First-principles data

orthorhombic AlBAs$_2$ (No. 24), uniaxially strained by -3% along [001], zero transverse strain by r²SCAN => average nearest-neighbour interatomic distance 2.180 angstrom, shortest As nearest-neighbour distance 2.101 angstrom, d$_{max}$ from As to its first coordination shell 2.121 angstrom
rhombohedral CoZnTe$_2$ (No. 160), +3% strain applied along the [1$\bar{1}$00] axis by PBEsol => density of states within about 0.2 eV of the Fermi energy 0.687 states/eV per atom, average v$_F$ 3.421 10⁵ m/s, DOS spin polarization near E$_F$ -12.69 %, largest on-site spin moment 1.319 μB, strain energy E$_s$ 3.459 meV per atom, tension-positive uniaxial stress 1.570 GPa